[Boltzmann equation in r²SCAN+rVV10] Mg2CdTe3 in Cc: ratio of the largest to the smallest principal lattice thermal conductivity at 300 K in r2SCAN with van der Waals interactions = 1.21, minimum over directions of the lattice thermal conductivity (LTC) at 300 K using r²SCAN with a dispersion correction = 4.12 W/m·K, mode-averaged phonon linewidth normalized by frequency at 300 K in r2SCAN with van der Waals corrections = 1.2 %, lattice thermal conductivity (κ_xx + κ_yy + κ_zz)/3 at 300 K (r2SCAN, BTE) = 4.47 W/m·K
[Boltzmann equation in r²SCAN+rVV10] AgCuZnSnTe4 in I-4 (remark: without scattering by electrons): ratio of the largest to the smallest principal lattice thermal conductivity at 300 K in r2SCAN with van der Waals interactions = 1.21, minimum over directions of the lattice thermal conductivity (LTC) at 300 K using r²SCAN with a dispersion correction = 2.99 W/m·K, lattice thermal conductivity (κ_xx + κ_yy + κ_zz)/3 at 300 K (r2SCAN, BTE) = 3.41 W/m·K